Calculated properties

| Compound | Case | Theory | Core-level C 1s binding energy (from the vacuum level of the adsorbate-free surface, calibrated to one measured line) [eV] |
|---|---|---|---|
| bare Si(100) p(2×2) surface with tilted dimers | C atom (bonded to 2 F, and to 2 Si of the surface) of intact adsorbed CF2, adsorption density 0.85 nm⁻² | PBEsol ΔSCF on r²SCAN+rVV10 geometries | 292.41 |